Computed values

Task: estimate the r2SCAN meta-GGA result for Ir₂CoNb (Amm2).
Answer: net spin moment 0.00 μB per atom